DFT results

compound, symmetry, system, method, height above the unrelaxed step edge [Å], offset from the unrelaxed step edge towards the lower terrace [Å], shortest Cl-Ir distance [Å]
Ir, #225, "atomic Cl_ads on the (111) face, unreconstructed, with the B step (close-packed, with a triangular microfacet), on the vicinal (332) surface with terraces 12.5 Å wide, one Cl per 8.1 Å of step, with Cl at the step, bonded to 2 Ir of the step's edge", DFT (PBEsol), 1.54, 0.89, 2.34